Calculated properties

| Compound | Space group | Case | Theory | Result |
|---|---|---|---|---|
| Sc3AlO | Pm-3m | (111) surface | r2SCAN+rVV10 | WF 4.11 eV |
| FePdPtScO6 | Cccm, #66 | - | r2SCAN+U | density ρ 7.37 g/cm^3 |